Computed values

According to r2SCAN+rVV10, the (001) facet of Bi₂AgF₁₂ (P1̄, no. 2) (terminated by F over F and BiF, from the bulk band edges) has a VBM depth below vacuum of 9.85 eV.
At the r2SCAN+U level, the (010) facet of Mo₈O₂₃ (P2/c, no. 13) (terminated by a half-occupied layer of O over 4 Mo, from the bulk band edges) shows a VBM depth below vacuum of 6.35 eV.
According to DFT-HSE06, the (001) surface of Fe2TiO5 (Cmcm) (ending in Fe over O, from the bulk band edges) has a VBM depth below vacuum of 6.50 eV.
At the DFT-HSE06 level, the (010) facet of MoCaSr₂O₆ (P2₁/c, no. 14) (terminated by O over O and Sr, from the bulk band edges) shows a VBM depth below vacuum of 7.33 eV.
When CaF2 (Fm-3m) is measured, the ionisation energy is 11.96 eV (printed as work function, counted from valence band top). At the DFT-r2SCAN level, the (011) facet of cotunnite-type CaF₂ (terminated by F over F and Ca, from the bulk band edges) shows a VBM depth below vacuum of 8.76 eV.
According to DFT-HSE06, the (110) facet of ZrPbF₆ (Cmme, no. 67) (terminated by 2 F over F, from the bulk band edges) has a VBM depth below vacuum of 9.32 eV.
At the DFT-HSE06 level, the (102) facet of LiHSeO₃ (P2₁2₁2₁, no. 19) (terminated by LiHO₂ over O, from the bulk band edges) shows a VBM depth below vacuum of 7.78 eV.
According to DFT-r2SCAN, the (102) facet of Ta₃InO₉ (P2₁/m, no. 11) (terminated by 2 O over O, from the bulk band edges) has a VBM depth below vacuum of 7.45 eV.
At the r2SCAN+rVV10 level, the (1-11) surface of C12H10Cl3N2Sb (P-1) (ending in H (out of CH2) over HCl, H, H, half a plane of C4H2, C2Cl, CH (out of CH2) and C, from the bulk band edges) shows a VBM depth below vacuum of 5.57 eV.
At the DFT-r2SCAN level, the (001) facet of YSbF₈ (P2₁/m, no. 11) (terminated by a half-occupied layer of F over a half-occupied layer of F and Sb, from the bulk band edges) shows a VBM depth below vacuum of 10.13 eV.
Experimentally, Se (P3121) has an ionisation energy of 6 eV (photoemission threshold). According to r2SCAN+rVV10, the (112̄0) facet of t-Se (terminated by Se over 2 Se, from the bulk band edges) has a VBM depth below vacuum of 5.36 eV.
At the r2SCAN+U+rVV10 level, the (021) facet of Ti₂Rb₃Cl₉ (Cmc2₁, no. 36) (terminated by Rb₂Cl₆ over Ti, from the bulk band edges) shows a VBM depth below vacuum of 5.21 eV.